DFT results

Compound & Space group & Method & Result \\
\hline
Al3 Zr2 & Fdd2 & r2SCAN & nearest neighbours (Al–Al) 2.64 Å; nearest neighbours (Zr–Al) 2.88 Å \\
Li2 O2 & P4$_2$/mnm & r2SCAN & nearest neighbours (O–O) 1.51 Å; nearest neighbours (Li–O) 1.91 Å \\
Co1 Ge13 P1 Si17 & Pm & r2SCAN & nearest neighbours (Co–P) 2.22 Å; nearest neighbours (Co–Si) 2.22 Å; nearest neighbours (Si–P) 2.29 Å; nearest neighbours (Si–Si) 2.34 Å; nearest neighbours (Ge–Si) 2.39 Å \\
Ga1 Ge1 La1 Ni2 & P4/nmm & r2SCAN & nearest neighbours (Ni–Ge) 2.41 Å; nearest neighbours (Ni–Ga) 2.46 Å; nearest neighbours (La–Ni) 3.19 Å \\
B2 C1 Co2 Y1 & I4/mmm & r2SCAN & nearest neighbours (B–C) 1.50 Å; nearest neighbours (Co–B) 2.08 Å; nearest neighbours (Y–C) 2.47 Å \\
Y4Ga2O9 & P21/c & r2SCAN & nearest neighbours (Ga–O) 1.80 Å; nearest neighbours (Y–O) 2.20 Å \\
Hf4 N8 Nb1 Sc3 & R$\bar{3}$m & r2SCAN & nearest neighbours (Hf–N) 2.22 Å; nearest neighbours (Sc–N) 2.26 Å; nearest neighbours (Nb–N) 2.28 Å \\
Cl1 Li2 Rb1 Te1 & I4mm & r2SCAN+rVV10 & nearest neighbours (Li–Cl) 2.57 Å; nearest neighbours (Li–Te) 2.66 Å; nearest neighbours (Rb–Te) 3.69 Å \\
Hf1 K3 S6 Y2 & C2/m & r2SCAN & nearest neighbours (Hf–S) 2.61 Å; nearest neighbours (Y–S) 2.76 Å; nearest neighbours (K–S) 3.11 Å \\
Nb3Fe8Al & R3m & r2SCAN & nearest neighbours (Fe–Fe) 2.40 Å; nearest neighbours (Nb–Fe) 2.79 Å; nearest neighbours (Fe–Al) 2.81 Å \\
Cu1 Ru1 Sc2 & Fm$\bar{3}$m & r2SCAN & nearest neighbours (Sc–Cu) 2.78 Å; nearest neighbours (Sc–Ru) 2.78 Å \\
Au1 Mo1 Pd6 & P4/mmm & r2SCAN & nearest neighbours (Mo–Pd) 2.71 Å; nearest neighbours (Pd–Pd) 2.71 Å; nearest neighbours (Pd–Au) 2.78 Å \\
HfTi2MnCo8 & R3m & r2SCAN & nearest neighbours (Co–Co) 2.35 Å; nearest neighbours (Ti–Co) 2.73 Å; nearest neighbours (Hf–Co) 2.78 Å; nearest neighbours (Mn–Co) 2.79 Å \\
Ga2 La1 Mg3 & Immm & r2SCAN & nearest neighbours (Ga–Ga) 2.50 Å; nearest neighbours (Mg–Ga) 2.72 Å; nearest neighbours (La–Ga) 3.24 Å \\
Ir6 Ru1 V1 & P4/mmm & r2SCAN & nearest neighbours (Ir–Ir) 2.69 Å; nearest neighbours (Ru–Ir) 2.70 Å; nearest neighbours (V–Ir) 2.70 Å \\
In2 O4 W1 & P$\bar{3}$m1 & r2SCAN+U & nearest neighbours (W–O) 1.78 Å; nearest neighbours (In–O) 2.22 Å \\
Au2 Br4 Cd1 & I$\bar{4}$2m & r2SCAN+rVV10 & nearest neighbours (Cd–Br) 2.63 Å; nearest neighbours (Au–Br) 2.66 Å \\
Mg1 Mn1 O3 & Pnma & r2SCAN+U & nearest neighbours (Mn–O) 1.88 Å; nearest neighbours (Mg–O) 2.03 Å \\
Ge1 Np1 Se4 Tl2 & P2/m & r2SCAN+rVV10 & nearest neighbours (Np–Se) 2.78 Å; nearest neighbours (Ge–Se) 2.82 Å; nearest neighbours (Tl–Se) 3.26 Å \\
Bi1 Br6 Cu2 & P$\bar{1}$ & r2SCAN+U+rVV10 & nearest neighbours (Cu–Br) 2.36 Å; nearest neighbours (Bi–Br) 2.86 Å \\
Ce1 Ge1 Rh1 & Pnma & r2SCAN & nearest neighbours (Rh–Ge) 2.58 Å; nearest neighbours (Ce–Rh) 2.80 Å \\
Ba1 In5 Ni2 & Immm & r2SCAN & nearest neighbours (Ni–In) 2.49 Å; nearest neighbours (Ba–In) 3.65 Å \\
Ti1 W1 & P2$_1$/m & r2SCAN & nearest neighbours (Ti–W) 2.66 Å; nearest neighbours (W–W) 2.69 Å \\
Bi2 Cu1 Y1 & P4/nmm & r2SCAN+rVV10 & nearest neighbours (Cu–Bi) 2.74 Å; nearest neighbours (Bi–Bi) 3.17 Å; nearest neighbours (Y–Cu) 3.22 Å \\
Sc6IrGe2 & P-62m & r2SCAN & nearest neighbours (Sc–Ir) 2.71 Å; nearest neighbours (Sc–Ge) 2.78 Å \\
Ag1 Bi1 Li2 & F$\bar{4}$3m & r2SCAN & nearest neighbours (Li–Ag) 2.94 Å; nearest neighbours (Li–Bi) 2.94 Å; nearest neighbours (Li–Li) 2.94 Å \\
Al2 Au7 Zn2 & Imm2 & r2SCAN & nearest neighbours (Au–Zn) 2.57 Å; nearest neighbours (Au–Al) 2.65 Å \\
Co5 Pt1 Ti6 & Immm & r2SCAN & nearest neighbours (Ti–Co) 2.57 Å; nearest neighbours (Ti–Pt) 2.66 Å \\
La1 Mg5 Sc4 & P4/mmm & r2SCAN & nearest neighbours (Sc–Mg) 3.11 Å; nearest neighbours (La–Mg) 3.48 Å \\
Bi1 Pd8 & I4/mmm & r2SCAN & nearest neighbours (Pd–Pd) 2.74 Å; nearest neighbours (Pd–Bi) 2.83 Å \\
Si3 Sr2 Zn6 & P$\bar{6}$2m & r2SCAN & nearest neighbours (Zn–Si) 2.46 Å; nearest neighbours (Sr–Si) 3.23 Å \\
Be2 F7 K2 Li1 & P$\bar{4}$2$_1$m & r2SCAN & nearest neighbours (Be–F) 1.52 Å; nearest neighbours (Li–F) 1.88 Å; nearest neighbours (K–F) 2.61 Å \\